Calculated properties

additional H atom in a-Ir45Ta55, in one cell, at the highest saddle of the easiest endless path, with nearby atoms Ir 1.68, Ta 1.88, Ta 1.91 Å away, without zero-point energy | RPBE on rescaled r²SCAN geometries (remark: the same calculation in r2SCAN missed its lab check on diffusion barriers; for H in metallic glasses such barriers are mostly above the measured ones; a learned potential made the glass) | per-atom permeation barrier relative to gaseous H2 0.62 eV | energy barrier to diffusion E_diff 0.99 eV
an extra N atom in amorphous Ta4N5, in one cell, at the highest saddle of the easiest endless path, with nearby atoms N 1.39, Ta 2.03, Ta 2.07, Ta 2.41 Å away, without zero-point energy | RPBE on rescaled r²SCAN geometries (remark: not checked against measurements; an unconverged hop may be higher; exchange with the host's own atoms wasn't searched, and may be easier; for H in metallic glasses such barriers are mostly above the measured ones; a learned potential made the glass) | per-atom permeation barrier relative to gaseous N2 2.06 eV | energy barrier to diffusion E_diff 3.35 eV
additional B atom in a-MoN, in one cell, at the highest saddle of the easiest endless path, with nearby atoms N 1.43, N 1.45, Mo 2.09, Mo 2.31, Mo 2.40, Mo 2.45, Mo 2.61 Å away, without zero-point energy | RPBE on rescaled r²SCAN geometries (remark: not checked against measurements; the chain of hops may not join up in DFT; for H in metallic glasses such barriers are mostly above the measured ones; a learned potential made the glass) | activation energy of permeation (per atom, from α-rhombohedral B) 2.01 eV | energy barrier to diffusion E_diff 3.02 eV
additional O atom in a-Ta4N5, single supercell, highest TS on the easiest percolation path, d(Ta) = 1.96, 1.96, 2.07 Å, w/o ZPE | RPBE on rescaled r²SCAN geometries (remark: not checked against measurements; for H in metallic glasses such barriers are mostly above the measured ones; a learned potential made the glass) | activation energy of permeability (per atom, from triplet-state O2 gas) -0.52 eV | energy barrier to diffusion E_diff 2.75 eV
additional N atom in a-TaN, single supercell, highest TS on the easiest percolation path, d(Ta) = 1.93, 1.97, 1.98 Å, w/o ZPE | r²SCAN (remark: not checked against measurements; exchange with the host's own atoms wasn't searched, and may be easier; for H in metallic glasses such barriers are mostly above the measured ones; a learned potential made the glass) | per-atom permeation barrier relative to gaseous N2 1.22 eV | energy barrier to diffusion E_diff 3.28 eV
additional F atom in a-Ta36Si14N50, in one cell, at the highest saddle of the easiest endless path, with nearby atoms Ta 2.05, Si 2.09, Ta 2.09, N 2.27, N 2.31, Ta 2.55 Å away, without zero-point energy | PBEsol on rescaled r²SCAN geometries (remark: not checked against measurements; for H in metallic glasses such barriers are mostly above the measured ones; a learned potential made the glass) | per-atom permeation barrier relative to gaseous F2 -1.12 eV | energy barrier to diffusion E_diff 2.68 eV
additional F atom in a-MoN, in one cell, at the highest saddle of the easiest endless path, with nearby atoms Mo 2.11, Mo 2.17, Mo 2.23, N 2.25 Å away, without zero-point energy | PBEsol on rescaled r²SCAN geometries (remark: not checked against measurements; for H in metallic glasses such barriers are mostly above the measured ones; a learned potential made the glass) | per-atom permeation barrier relative to gaseous F2 -0.54 eV | energy barrier to diffusion E_diff 2.72 eV
additional F atom in a-TiSi, in one cell, at the highest saddle of the easiest endless path, with nearby atoms Si 1.93, Ti 2.13, Ti 2.37, Ti 2.54 Å away, without zero-point energy | PBEsol on rescaled r²SCAN geometries (remark: not checked against measurements; for H in metallic glasses such barriers are mostly above the measured ones; a learned potential made the glass) | per-atom permeation barrier relative to gaseous F2 -1.10 eV
an extra O atom in amorphous Ti35Si22N43, in one cell, at the highest saddle of the easiest endless path, with nearby atoms Si 1.83, Ti 1.94, Ti 2.04, Ti 2.13 Å away, without zero-point energy | PBEsol on rescaled r²SCAN geometries (remark: not checked against measurements; for H in metallic glasses such barriers are mostly above the measured ones; a learned potential made the glass) | activation energy of permeability (per atom, from triplet-state O2 gas) -1.78 eV | energy barrier to diffusion E_diff 2.00 eV
additional O atom in a-Ta50N32O18, average over simulation cells, zero-point energy not included | PBEsol on rescaled r²SCAN geometries (remark: not checked against measurements; the chain of hops may not join up in DFT; exchange with the host's own atoms wasn't searched, and may be easier; for H in metallic glasses such barriers are mostly above the measured ones; a learned potential made the glass) | activation energy of permeability (per atom, from triplet-state O2 gas) -1.66 eV | energy barrier to diffusion E_diff 2.49 eV
an extra O atom in amorphous W2C, in one cell, at the highest saddle of the easiest endless path, with nearby atoms W 1.95, W 1.99, W 2.07, W 2.38, W 2.47 Å away, without zero-point energy | RPBE on rescaled r²SCAN geometries (remark: not checked against measurements; for H in metallic glasses such barriers are mostly above the measured ones; a learned potential made the glass) | activation energy of permeability (per atom, from triplet-state O2 gas) 0.77 eV | energy barrier to diffusion E_diff 2.12 eV
additional Cl atom in a-Ta4N5, average over simulation cells, zero-point energy not included | RPBE on rescaled r²SCAN geometries (remark: not checked against measurements; an unconverged hop may be higher; leaves out a cell with no converged saddle; for H in metallic glasses such barriers are mostly above the measured ones; a learned potential made the glass) | per-atom permeation barrier relative to gaseous Cl2 3.24 eV
additional F atom in a-Ti35Si22N43, in one cell, at the highest saddle of the easiest endless path, with nearby atoms Si 1.76, Ti 1.98, N 2.30 Å away, without zero-point energy | PBEsol on rescaled r²SCAN geometries (remark: not checked against measurements; for H in metallic glasses such barriers are mostly above the measured ones; a learned potential made the glass) | per-atom permeation barrier relative to gaseous F2 -1.80 eV
additional Cl atom in a-Ti35Si22N43, in one cell, at the highest saddle of the easiest endless path, with nearby atoms Ti 2.28, Si 2.48, Ti 2.53, N 2.55, N 2.60, Ti 2.63, Ti 2.68 Å away, without zero-point energy | r²SCAN (remark: not checked against measurements; for H in metallic glasses such barriers are mostly above the measured ones; a learned potential made the glass) | per-atom permeation barrier relative to gaseous Cl2 1.99 eV
an extra H atom in amorphous Ta36Si14N50, in one cell, at the highest saddle of the easiest endless path, with nearby atoms Si 1.56, Ta 1.81, Ta 1.84 Å away, without zero-point energy | r²SCAN (remark: not checked against measurements; for H in metallic glasses such barriers are mostly above the measured ones; a learned potential made the glass) | per-atom permeation barrier relative to gaseous H2 1.51 eV | energy barrier to diffusion E_diff 2.35 eV
an extra H atom in amorphous Cu50Zr50, in one cell, at the highest saddle of the easiest endless path, with nearby atoms Zr 1.95, Zr 1.97, Zr 2.00 Å away, without zero-point energy | PBEsol on rescaled r²SCAN geometries (remark: the same calculation in r2SCAN missed its lab check on diffusion barriers; for H in metallic glasses such barriers are mostly above the measured ones; a learned potential made the glass) | per-atom permeation barrier relative to gaseous H2 -0.53 eV | energy barrier to diffusion E_diff 0.45 eV
additional O atom in a-WSi2, in one cell, at the highest saddle of the easiest endless path, with nearby atoms Si 1.63, W 2.09, Si 2.14 Å away, without zero-point energy | r²SCAN (remark: not checked against measurements; for H in metallic glasses such barriers are mostly above the measured ones; a learned potential made the glass) | activation energy of permeability (per atom, from triplet-state O2 gas) -0.76 eV | energy barrier to diffusion E_diff 2.23 eV
additional H atom in a-Mo2C, average over simulation cells, zero-point energy not included | RPBE on rescaled r²SCAN geometries (remark: not checked against measurements; for H in metallic glasses such barriers are mostly above the measured ones; a learned potential made the glass) | per-atom permeation barrier relative to gaseous H2 0.74 eV | energy barrier to diffusion E_diff 0.72 eV
an extra H atom in amorphous WN, mean over cells, without zero-point energy | PBEsol on rescaled r²SCAN geometries (remark: not checked against measurements; for H in metallic glasses such barriers are mostly above the measured ones; a learned potential made the glass) | per-atom permeation barrier relative to gaseous H2 0.95 eV | energy barrier to diffusion E_diff 1.39 eV
additional H atom in a-Ta2N, in one cell, at the highest saddle of the easiest endless path, with nearby atoms Ta 2.04, Ta 2.05, N 2.09, N 2.14, Ta 2.22, Ta 2.27, Ta 2.46 Å away, without zero-point energy | PBEsol on rescaled r²SCAN geometries (remark: not checked against measurements; for H in metallic glasses such barriers are mostly above the measured ones; a learned potential made the glass) | per-atom permeation barrier relative to gaseous H2 0.21 eV | energy barrier to diffusion E_diff 0.77 eV
additional Cl atom in a-TaN, in one cell, at the highest saddle of the easiest endless path, with nearby atoms Ta 2.29, Ta 2.32, N 2.46, N 2.50, N 2.58, Ta 2.63 Å away, without zero-point energy | PBEsol on rescaled r²SCAN geometries (remark: not checked against measurements; an unconverged hop may be higher; for H in metallic glasses such barriers are mostly above the measured ones; a learned potential made the glass) | per-atom permeation barrier relative to gaseous Cl2 4.19 eV | energy barrier to diffusion E_diff 5.36 eV
additional H atom in a-Ti35Si22N43, average over simulation cells, zero-point energy not included | RPBE on rescaled r²SCAN geometries (remark: not checked against measurements; for H in metallic glasses such barriers are mostly above the measured ones; a learned potential made the glass) | per-atom permeation barrier relative to gaseous H2 1.17 eV | energy barrier to diffusion E_diff 1.35 eV
additional H atom in a-TiSi, average over simulation cells, zero-point energy not included | PBEsol on rescaled r²SCAN geometries (remark: not checked against measurements; for H in metallic glasses such barriers are mostly above the measured ones; a learned potential made the glass) | per-atom permeation barrier relative to gaseous H2 0.46 eV | energy barrier to diffusion E_diff 1.11 eV
additional F atom in a-Ti37Al27C36, in one cell, at the highest saddle of the easiest endless path, with nearby atoms Al 1.78, Ti 2.06, Al 2.21 Å away, without zero-point energy | RPBE on rescaled r²SCAN geometries (remark: not checked against measurements; for H in metallic glasses such barriers are mostly above the measured ones; a learned potential made the glass) | per-atom permeation barrier relative to gaseous F2 -2.03 eV